Simulation summary

| compound | symmetry | system | theory | result |
|---|---|---|---|---|
| rhombohedral Ba3W2O9 | R-3c | - | r²SCAN | density 7.35 g/cm³; energy above competing phases -2 meV/atom; cohesive energy 6.30 eV/atom |
| tetragonal Zn2PI | I-42d | - | HSE06 | net moment 0.00 μB per atom |
| Sb4Te7 | R-3m | - | r²SCAN+D4 | shear modulus 11 GPa; Young's modulus 28 GPa |
| SrTi3O7 | Cmce | - | r²SCAN | net moment 0.00 μB per atom |
| tetragonal BaScSbS | P4/nmm | - | r²SCAN+rVV10 | energy of formation -1.69 eV per atom |
| monoclinic Bi2CdO4 | P21/c | - | HSE06 | calculated least direct gap 3.72 eV |
| Ba31O30(OH)Br | P1 | - | PBE0 | volume 21.4 Å³ per atom |
| Sr2MgMoO6 | I4/m | (100) surface | r²SCAN | surface energy 1.16 J/m² |